First-principles data

rhombohedral VHTeSe in R3m; r²SCAN+rVV10 shifted to the HSE06 gap; refractive index at 589 nm (across c) 5.72; refractive index at 589 nm (along c) 3.91
trigonal NaSnSbTe₃ in P3m1; r²SCAN+rVV10 shifted to the HSE06 gap; refractive index at 589 nm (across c) 5.85; refractive index at 589 nm (along c) 5.70